DFT results

* CaGdMg2 (Fm-3m): r²SCAN+rVV10 bulk modulus 34 GPa
* ZrZnAl2 (P4/mmm): r²SCAN+rVV10 bulk modulus 114 GPa